Simulation summary

compound; symmetry; case; theory; electronic DOS in a window of about ±0.4 eV centered on the Fermi energy [states/eV per atom]
Cu3CdAl8; Cmmm; -; DFT-PBE; 0.277
SnC; R3m; -; DFT-r2SCAN; 0.061
GeSi7; R3; phosphorus incorporated on the silicon sublattice (site 1 of 3), under -1.5% of biaxial strain in the (0001) plane ({111} on the underlying cubic axes), 1 in 28; DFT-PBEsol; 0.195
TiTaN2; P-3m1; -; DFT (LDA); 0.545